First-principles data

When Ti₄Os₇Si₆ (space group Im3̄m) is calculated with DFT (PBE), the magnetic moment is 0.0 μB/atom.

When CaZrSiO₅ (space group C2/c) is calculated with r2SCAN meta-GGA, the magnetic moment is 0.0 μB/atom.

When LuInS2 (space group R-3m) is calculated with HSE06 hybrid DFT, the calculated least direct gap is 2.60 eV.

When La2MnI (space group P-6m2) is calculated with DFT (PBE), the largest atomic moment is 3.79 μB, the magnetisation is 0.32 T, the size of the spin polarisation at Fermi level is 33 % and the lead of parallel spins over the best other order is 3.3 meV per magnetic atom.

When WNi₃ (space group Pmmn) is calculated with r2SCAN meta-GGA, the density is 12.91 g/cm³, the energy above competing phases is -10 meV/atom, the cohesive energy is 5.55 eV/atom and the states at Fermi level is 0.63 per eV per atom.

When Be₂AsN₃ (space group Cmc2₁) is calculated with r2SCANh, the calculated least direct gap is 5.41 eV, the density is 4.38 g/cm³ and the energy above competing phases is -12 meV/atom.

We ran HSE06 hybrid DFT on PaCI (space group R-3m) and found that its calculated least direct gap is 1.32 eV.

When Ca₃Mg (space group Pm3̄m) is calculated with r2SCAN meta-GGA, the density is 1.63 g/cm³, the energy above competing phases is 42 meV/atom, the cohesive energy is 2.00 eV/atom and the states at Fermi level is 1.10 per eV per atom.

We ran r2SCAN meta-GGA on Ca₃AlN₃ (space group C2/m) and found that its magnetic moment is 0.0 μB/atom.

When Fr₂AgTaSe₄ (space group C2) is calculated with r2SCAN+rVV10, the volume is 36 Å³/atom.

When Ba₂TiReO₆ (space group Pmma) is calculated with r2SCAN+U, the density is 7.75 g/cm³.

We ran r2SCAN+rVV10 on CsTlBr₃ (space group Fm3̄m) and found that its volume is 39 Å³/atom.

We ran r2SCAN meta-GGA on Fe₃Ir₃Ga₂ (space group R3̄m) and found that its volume is 13 Å³/atom.

When Lu₂Cr₃O₁₂ (space group R32) is calculated with r2SCAN+U, the calculated least direct gap is 2.81 eV.

We ran r2SCAN meta-GGA on MgCrN₂ (space group Pna2₁) and found that its density is 3.72 g/cm³, its energy above competing phases is 55 meV/atom, its cohesive energy is 4.51 eV/atom and its states at Fermi level is 0.11 per eV per atom.

We ran r2SCAN meta-GGA on Li₄CaZnFe₄O₁₀ (space group P1) and found that its volume is 12 Å³/atom.

We ran r2SCAN+U on MnMo2O6 (space group P42/mnm) and found that its formation energy is -2.0 eV/atom.

When Fe4Rh3Pd (space group Im-3m) is calculated with r2SCAN meta-GGA, the density is 9.76 g/cm³, the energy above competing phases is 43 meV/atom, the cohesive energy is 5.06 eV/atom and the states at Fermi level is 0.83 per eV per atom.

We ran PBEsol, harmonic on LuPaO₄ (space group I4₁/amd) and found that its lowest optical phonon at Γ (negative if imaginary) by PBEsol is 110 cm⁻¹, its highest phonon at Γ without the LO shift by PBEsol is 663 cm⁻¹, its lowest phonon among the waves that double the cell (negative if imaginary) by PBEsol is 72 cm⁻¹, its most imaginary phonon (negative, or 0 if there is none) by PBEsol is 0 cm⁻¹, its top of the phonon spectrum by PBEsol is 663 cm⁻¹ and its mean phonon frequency by PBEsol is 320 cm⁻¹.

We ran HSE06 hybrid DFT on cobaltite (CoAsS) and found that its calculated band gap is 1.8 eV. As measured, it has a band gap of 0.75 eV (cobaltite, 298 K).

We ran HSE06 hybrid DFT on Rb₃YCl₆ (space group R3̄c) and found that its static dielectric constant is 6.

We ran r2SCAN meta-GGA on NiZn₂ (space group Pnma) and found that its volume is 12 Å³/atom.

We ran r2SCAN meta-GGA on BaS₂O₇ (space group P2/c) and found that its electronic permittivity by r2SCAN is 2.35.

When YCoC2 (space group Amm2) is calculated with r2SCAN meta-GGA, the bulk modulus is 179 GPa.